DFT results

rocksaline MgWN2 | r2SCAN meta-GGA | calculated band gap 1.16 eV
CaBeF4 in I41/amd, #141 | HSE06 hybrid DFT | calculated least direct gap 10.37 eV
TlW2O6 in Cmmm, #65, (010) surface | r2SCAN meta-GGA | surface energy 0.18 J/m2
Cu17S8 in P-1, #2 | r2SCAN meta-GGA | energy of formation -0.15 eV/atom
Zr32N43 in C2/m, #12 | r2SCAN meta-GGA | bulk modulus 198 GPa
KWO3 in Pn-3, #201 | r²SCAN+rVV10 | energy of formation -2.29 eV/atom
RbScTe2 in I4/mcm, (201) surface | r²SCAN+rVV10 | surface energy 0.35 J/m2
chalcopyrite CuBSe2 in I-42d, #122 | r2SCAN meta-GGA | volume 16.9 Å³/atom
LiNbO3-type NiTiO3 | r²SCAN+U | energy of formation -2.47 eV/atom; vs measured: NiTiO3 (R-3): formation enthalpy = -287.35 kcal/mol (298 K)
NaGeSiN3 in P21, #4 | r²SCAN+rVV10 | calculated band gap 3.98 eV
Co2HfGe in Fm-3m, neutral Co vacancy | r²SCAN with the RPA's correction | energy of a vacancy of Co with the RPA's correction 0.07 eV
Rb2Zn2ThSeS4 in Cmc21, #36 | r2SCAN meta-GGA | energy of formation -1.51 eV/atom
Sc3BiAs in Pnma, #62 | r2SCAN meta-GGA | largest atomic moment 0.25 μB | magnetisation 0.00 T | size of the spin polarisation at Fermi level 0.00 % | lead of parallel spins over the best other order -5 meV per magnetic atom
BaPaHfSiN3 in Cmcm | r²SCAN+rVV10 | surface energy of the lowest termination of the easiest face 0.64 J/m²
PtZnAl4As4 in I-4, #82 | DD-r²SCANH with spin-orbit coupling | excess of the least direct gap over the band gap by DD-r2SCANH 0.00 eV
TlCuMg17Cd5S24 in P1, (221) surface | r2SCAN meta-GGA | surface energy 0.61 J/m2
3R-ZrCl2 in R3m, #160 | HSE06+D3 | calculated least direct gap 2.09 eV | calculated band gap with spin-orbit coupling 1.35 eV | density 4.41 g/cm³ | energy above competing phases -111 meV/atom
BaGe4O9 in C2 | r2SCAN meta-GGA | bulk modulus 126 GPa
LiRhAl2 in Cmme, (110) surface | GGA-PBEsol | work function 3.56 eV
Cs2Mg5(BF4)12 in P-1, #2 | r2SCAN meta-GGA | share of the equilibrium shape on its main form of face 64 % | flatness of the equilibrium shape 3.49 | elongation of the equilibrium shape 1.05 | formation energy of a 5 nm particle -3.257 eV per atom
ordered ReSe1.5S0.5 in P-1, #2 | HSE06 hybrid DFT | net moment 0.00 μB/atom
CaLaAlHfO6 in Pc, #7, (010) surface | r2SCAN meta-GGA | surface energy 1.43 J/m2
In2Zr6P3Se6 in P63/m, #176, (0001) surface, slab: large | RPBE | adsorption energy of H by RPBE 1.07 eV
Ta4CN3 in C2, #5, (001) surface | r2SCAN meta-GGA | surface energy 3.02 J/m2